First-principles data

wurtzite GaN with Ca on 16.7% of the cation sites and Si on 16.7% of the cation sites, (0001) film at 0% biaxial strain, one quasi-random Ga32Ca8Si8N48 cell; r²SCAN+rVV10; mean Born effective charge of N, ⊥ c: -2.68 e; mean transverse (Born) effective charge Z*T of N for displacement and polarization along c: -2.76 e